DFT results

Formula, Space group, Functional, Net moment [μB/atom]
Al2CaO6Th, #31, DFT-HSE06, 0.00
CdF4Tl2, #164, r2SCAN+rVV10, 0.00
Ca(OH)Br, P3m1, rev-vdW-DF2, 0.00
CO2, #64, PBE0, 0.00